DFT results

Mg7Fe4O8(OH)10 (space group P-3m1, #164) by r²SCAN+rVV10 => volume 9 Å³ per atom
BeSiO3 (space group Cc, #9), non-spin-polarized by r2SCAN => shear modulus 47 GPa, Young's modulus 121 GPa
Pt2B (space group Cmc2_1, #36), non-spin-polarized by r2SCAN => volume 13 Å³ per atom
Li2BeO2 (space group I-42d, #122) by r2SCAN => shear modulus 82.3 GPa, Young's modulus 197 GPa
Li5Ni3O8 (space group Cm, #8) by r²SCANh => computed least direct gap 1.83 eV, density 4.50 g/cm³
Cu2SiP2 (space group I-42d, #122) by HSEsol => net moment 0.0 μB per atom
PbPtF6 (space group R-3m, #166) by HSE06 => computed least direct gap 4.34 eV
LiCrO(SO4) (space group P-1), element: Li by r²SCAN+U => mean binding energy of the Li 3.61 eV per atom, mean voltage for removing all the Li 3.61 V, swelling with the Li, against the emptied crystal 5.7 %, energy above rivals with all the Li removed 55 meV per atom, mean voltage of taking out all its Li 3.61 V
PtSiS (space group P2_13, #198) by r2SCAN => computed band gap 1.6 eV
Sc2HgAl (space group Fm-3m, #225) by r2SCAN => net moment 0.1 μB per atom
beta-cristobalite AlPO4 (space group F-43m, #216) by r2SCAN => shear modulus 41 GPa, Young's modulus 110 GPa [experiment: AlPO4 (α-quartz type, P3121): shear modulus 33.02 GPa (298 K, Hill average from single-crystal constants, ultrasonic pulse)]
Mg3V2O5 (space group R3m, #160) by r²SCAN+U => volume 10 Å³ per atom
Sr2FeH6 (space group Fm-3m, #225) by r2SCAN => volume 11 Å³ per atom
Sc2RhAl3 (space group P6_3/mmc, #194) by r2SCAN => net moment 0.0 μB per atom
Rh7Sb8 (space group C2/m, #12) by PBE => density 9.28 g/cm³, energy above competing phases 30 meV/atom, cohesive energy 4.54 eV/atom, states at Fermi level 0.48 per eV per atom
Ca3CoFe4O12 (space group I4_1/acd, #142) by r²SCAN+U => density 4.21 g/cm³
HgAl2Te4 (space group C2/m, #12) by r2SCAN => volume 34 Å³ per atom
SrLaFeTcO6 (space group Pc, #7) by r2SCAN => largest atomic moment 3.82 μB, magnetisation 0.19 T, lead of parallel spins over the best other order -152.8 meV per magnetic atom
Y2Ti2O5S2 (space group I4/mmm, #139) by HSE06 => energy of formation -3.1 eV per atom
V3Cr3BP2 (space group P-62m, #189) by r2SCAN => net moment 0.0 μB per atom
ErRuSn (space group P-62m, #189) by PBE => density 10.31 g/cm³, energy above competing phases 11 meV/atom, states at Fermi level 0.84 per eV per atom
LiCaAlP2 (space group Cmc2_1, #36) by HSE06 => energy of formation -1.0 eV per atom
TmNiAl2 (space group Cmcm) by PBE => volume 17 Å³ per atom
TiPN3 (space group C2/c, #15) by r2SCAN => density 4.08 g/cm³, energy above competing phases -17 meV/atom, cohesive energy 5.51 eV/atom